First-principles data

vdW-DF-cx run on β-cobalt metal, (0 0 1) facet, d_slab = 3.5 Å finished: work function φ = 4.42 eV; vs experiment: Co (fcc, Fm-3m): work function 5 eV